Calculated properties

formula, symmetry, system, functional, result
Mn2Ni2RhBi4, P42/m, -, DFT (r2SCAN), theoretical band gap Eg 0.00 eV
rhombohedral MgHf4Nb6Sn4C8, "R-3m, #166", (0001) facet, DFT (r2SCAN), surface formation energy 0.32 J m-2